Task: estimate the RPBE//rev-vdW-DF2 result for the formation of 2 H* from H<sub>2</sub>* on Ru(0001) carrying 1.3 EtCp groups/nm² (A = 1.59 nm²) (remark: not checked against measurements; an adsorbed state may be short-lived).
Answer: ΔE<sub>rxn</sub> (species adsorbed separately) -0.21 eV

Task: estimate the rev-vdW-DF2 result for the reaction CH3CH2C(O)CCCHCHC* → CH3CH2C(C)O* + CCHCHC* on Mo(321) (remark: not checked against measurements).
Answer: ΔE<sub>rxn</sub> (species adsorbed separately) -0.52 eV